Simulation summary

| Formula | Space group | System | Functional | Remark | Result |
|---|---|---|---|---|---|
| orthorhombic InAl$_2$Sb$_3$ | #36 | - | PET-OMAD-S+D3(BJ) (machine-learned potential) | - | Voigt–Reuss–Hill shear modulus 23.19 GPa; aggregate Young's modulus Y (VRH) 60.64 GPa; ΔE$_{mix}$ vs. P63mc InSb and P63mc AlSb -0.748 meV per atom; polycrystalline Poisson's ratio ν (Hill average) 0.307; Vickers hardness (empirical model) 3.502 GPa; longitudinal sound velocity v$_l$ (polycrystalline) 4.094 km/s |
| monoclinic Hf$_2$VSeS$_5$ | #8 | - | rVV10 | - | V/N 21.7 A^3/atom |
| rhombohedral TaLaBa$_2$O$_6$ | #148 | hafnium at the lanthanum position, 1 of 4 replaced | r2SCAN+rVV10 | doubtful: it includes the strain energy of another functional's geometry | energy of substitution 0.81 eV |
| trigonal TaZr$_2$Hf$_2$Se$_{10}$ | #164 | neutral tantalum antisite on the zirconium site, 45-atom supercell | rVV10 | - | density of states N(E) averaged over approximately E$_F$ ± 0.4 eV 0.310 states/eV per atom |
| Ba2CaWO6 | Fm-3m | (110) surface, 11.8 Å film | TM | - | valence band maximum below the vacuum level 5.04 eV |
| triclinic Al$_3$InB$_2$As$_6$ | #1 | zinc at the boron position (site 1 of 2), 1 of 8 replaced | DFT-HSE06 | doubtful: it includes the strain energy of another functional's geometry | energy of substitution -1.79 eV |
| Ta2Ru3Pd3 | Pmmm | Ag substituting for Pd (next to 2 Pd, 6 Ru and 4 Ta), 1 in 12 | r2SCAN+SOC | - | density of states N(E) averaged over approximately E$_F$ ± 0.4 eV 0.679 states/eV per atom |
| monoclinic Au$_5$Sc | #12 | (010) surface plane, 4.1 Å thick | DFT-HSE06 | - | theoretical band gap 0.00 eV |